Simulation summary

DFT (r2SCAN) run on Ir (space group Fm-3m, No. 225), (111) cleavage through a layer of substitutional Ag on Ir sites, silver sheet concentration 3.91/nm², equivalent to 1 in every 4 primitive planar cells, neutral supercell, split at an interlayer distance of 2.22 Å (remark: this method missed its lab check) finished: change in relaxed work of separation per Ag atom (bulk-to-surface segregation energy, negative if embrittling) = -1.20 eV, relative change in relaxed W_sep vs. the pure crystal = -14.9 %